First-principles data

We ran PBEsol ΔSCF on r2SCAN+rVV10 geometries on a surface Pt atom (bonded to 9 Pt, and to C of the adsorbate; 0.2 Å above the adsorbate-free surface's top heavy atom; one of 2 alike) beside reacted InMe3 (split into CH3In (on Pt) and 2 × CH3 (on Pt)) on adsorbate-free Pt (111) facet (adsorbate coverage of 0.94 per nm²) (remark: its lab check passed, but had no case like this; other products may be lower) and found that its binding energy of the Pt 4f7/2 photoemission line (zero at the Fermi level, calibrated using one measured line) is 71.41 eV and its Pt 4f7/2 CLS relative to the substrate component is 0.35 eV.